Computed values

SiSSe [#156]; optB88-vdW; heat of formation: -0.45 eV atom⁻¹
CrB-type CuZr; GGA-PBE (remark: doubtful: it includes the strain energy of another functional's geometry); heat of formation: -0.12 eV atom⁻¹
V6NiSi [Pm-3]; MACE-MPA-0 (machine-learned potential); heat of formation: -0.30 eV atom⁻¹
GeZrN2 [#187]; PW91; heat of formation: -0.57 eV atom⁻¹
RuCoNiSi6 [#156]; GGA-PBEsol; heat of formation: -0.47 eV atom⁻¹
platinum disulfide [#194]; MACE-MPA-0 (machine-learned potential) (remark: doubtful: it includes the strain energy of another functional's geometry); heat of formation: 0.17 eV atom⁻¹; vs experimental value: PtS2 (P-3m1): formation enthalpy -110.1 kJ/mol (298 K)
Cu2InSb [#51]; MACE-MPA-0 (machine-learned potential); heat of formation: 0.00 eV atom⁻¹
InGa3Te4 [P3m1]; PET-OMat-S+D3(BJ) (machine-learned potential); heat of formation: -0.29 eV atom⁻¹